formula; space group; method; result
ScMgB₄; Pmma, orthorhombic; r2SCAN; volume 9.8 Å3/atom
BaNb₆S₈; P-6, hexagonal; r²SCAN with the coupling to phonons; electronic heat capacity coefficient γ_el (r2SCAN functional) 7.81 mJ/(mol K²)
LiLuPt3Be13; Imm2; r2SCAN; volume 10.0 Å3/atom
Hf2ZrN; Cmmm; Eliashberg theory (on r²SCAN's linear response, with PBEsol's spin-orbit correction); "γ (r2SCAN, with SOC correction if any) 4.77 mJ/(mol K²); anisotropic Eliashberg T_c (r2SCAN, with any spin-orbit correction) 0.0 K; electron-phonon coupling parameter λ_el-ph 0.29; superconducting critical temperature T_c from the isotropic Eliashberg equations 0.0 K; λ⟨ω²⟩ (r2SCAN, with any SOC correction) 259 meV²; logarithmic average phonon frequency ω_log in r2SCAN, including any spin-orbit correction 20.4 meV"